[GGA-PBEsol] ordered Mg0.4Zn0.6S0.6Te0.4 in R3m, -1% uniaxial strain along [1-100]: E_strain = 0.485 meV per atom, uniaxial stress σ (positive in tension) = -0.646 GPa